First-principles data

bare (001) surface of monoclinic ZrO₂, surface Zr atom (bonded to 4 O, and to O of the adsorbate; 0.8 Å below the adsorbate-free surface's top heavy atom) beside reacted EtOH (split into C2H5O (on Zr) and H (on O)), coverage 0.93 × 10¹⁴ cm⁻² by r2SCAN ΔSCF on r2SCAN+rVV10 geometries (remark: its lab check passed, but had no case like this; the surface is metastable, as it has a lower form; its calibration, in a metal, may not carry over; other products may be lower; less sure for a transition metal in a compound) → core-level Zr 3d5/2 binding energy (from the vacuum level of the adsorbate-free surface, calibrated to one measured line) 186.89 eV